clean Ru(0001), reaction [C4H9S]* + AlEt3 → Et* + [C4H9S]AlEt2 (AlEt3 = triethylaluminium) at a full inhibitor layer of butanethiol (bound by BuSH → C4H9S* + ½ H2; 5.7 per nm²), less one molecule per cell,, 1.57 nm² cell, gas at 10 Pa by transition-state theory on r2SCAN+rVV10 (remark: not checked against measurements; no saddle was found; the products lie above the transition state; with estimated vibrations) -> log10 of the fraction of impinging molecules that react at 250 °C -11.9
wurtzite-structure (B4) CoO(0001) with 5.7 bridging OH per nm², standing in for the native oxide of cobalt, reaction C4H9S* + H2 → BuSH + H* at a full inhibitor layer of butanethiol (bound by BuSH + OH* → C4H9S* + H2O; 5.7 per nm²), 1.40 nm² cell, gas at 10 Pa by transition-state theory on HSE06-D3(BJ)//r2SCAN+rVV10 (remark: r2SCAN+rVV10 missed its lab check on layers' densities and losses; a higher saddle may lie on the way; an unconfirmed saddle; the reference surface relaxed to a lower form; the surface rearranged as it relaxed) -> log10 of the fraction of impinging molecules that react at 250 °C -16.0